First-principles data

When W2IrPt in Pmmm is calculated with DFT (r2SCAN), the elastic constant (C44) is 219 GPa, the elastic constant (C55) is 92.9 GPa and the elastic constant (C66) is 226 GPa. We ran r2SCAN+rVV10 on C6H11O5N in P1 and found that its elastic constant (C44) is 9.6 GPa, its elastic constant (C55) is 7.7 GPa, its elastic constant (C66) is 11.2 GPa, its elastic constant (C14) is -3.5 GPa, its elastic constant (C15) is -2.4 GPa and its elastic constant (C16) is 0.2 GPa. When BaSr5Au4 in C2/m is calculated with DFT (r2SCAN), the elastic constant (C44) is 8.5 GPa, the elastic constant (C55) is 12.4 GPa, the elastic constant (C66) is 20.0 GPa, the elastic constant (C15) is 4.2 GPa, the elastic constant (C25) is 5.4 GPa and the elastic constant (C35) is -9.0 GPa. When Ag3PtRh3O8 in C2/m is calculated with DFT (r2SCAN), the elastic constant (C11) is 221 GPa, the elastic constant (C12) is 85.8 GPa, the elastic constant (C13) is 90.5 GPa, the elastic constant (C22) is 224 GPa, the elastic constant (C23) is 90.9 GPa and the elastic constant (C33) is 256 GPa. We ran r2SCAN+rVV10 on La4PtTe3 in Cmmm and found that its elastic constant (C11) is 90.8 GPa, its elastic constant (C12) is 24.5 GPa, its elastic constant (C13) is 61.6 GPa, its elastic constant (C22) is 120 GPa, its elastic constant (C23) is 22.6 GPa and its elastic constant (C33) is 99.5 GPa. We ran DFT (r2SCAN) on silica (SiO2) in C222 and found that its elastic constant (C11) is 64.5 GPa, its elastic constant (C12) is 32.9 GPa, its elastic constant (C13) is -11.5 GPa, its elastic constant (C22) is 83.9 GPa, its elastic constant (C23) is -21.2 GPa and its elastic constant (C33) is 53.7 GPa. When C18H20Li2O12 in P-1 is calculated with r2SCAN+rVV10, the elastic constant (C24) is 3.2 GPa, the elastic constant (C25) is 0.0 GPa, the elastic constant (C26) is -0.5 GPa, the elastic constant (C34) is 8.5 GPa, the elastic constant (C35) is 14.7 GPa and the elastic constant (C36) is 2.8 GPa. When ScPd6Au5 in Immm is calculated with DFT (r2SCAN), the elastic constant (C11) is 206 GPa, the elastic constant (C12) is 149 GPa, the elastic constant (C13) is 127 GPa, the elastic constant (C22) is 202 GPa, the elastic constant (C23) is 153 GPa and the elastic constant (C33) is 206 GPa. We ran DFT (r2SCAN) on Sc4AsS2 in Cmcm and found that its elastic constant (C11) is 170 GPa, its elastic constant (C12) is 67.7 GPa, its elastic constant (C13) is 61.3 GPa, its elastic constant (C22) is 147 GPa, its elastic constant (C23) is 74.2 GPa and its elastic constant (C33) is 156 GPa. We ran DFT (r2SCAN) on Sr(N3)F in P2_1/m and found that its elastic constant (C46) is 2.6 GPa. When Hf2ON2 in P1 is calculated with DFT (r2SCAN), the elastic constant (C24) is 1.6 GPa, the elastic constant (C25) is 3.6 GPa, the elastic constant (C26) is -7.0 GPa, the elastic constant (C34) is 3.3 GPa, the elastic constant (C35) is 1.6 GPa and the elastic constant (C36) is 9.4 GPa. When Mo2CrPtN in P4/mmm is calculated with DFT (r2SCAN), the elastic constant (C11) is 556 GPa, the elastic constant (C12) is 133 GPa, the elastic constant (C13) is 140 GPa, the elastic constant (C33) is 338 GPa, the elastic constant (C44) is 116 GPa and the elastic constant (C66) is 91.1 GPa.